First-principles data

NiFeCaAs₂ [I4̄m2], Ni 2p core level, reference: NiAl, in space group 221 / r2SCAN meta-GGA / core-level binding energy referenced to the Fermi level 852.41 eV / core-level ΔEb -0.39 eV / core-level shift in the initial-state approximation -0.25 eV / core-level shift due to final-state effects -0.15 eV
CdI2-type titanium ditelluride, Te 3d core level, reference: NiTe2, in space group 164 / r2SCAN meta-GGA / core-level binding energy referenced to the Fermi level 572.11 eV / core-level ΔEb -0.51 eV / core-level shift in the initial-state approximation -0.91 eV / core-level shift due to final-state effects 0.39 eV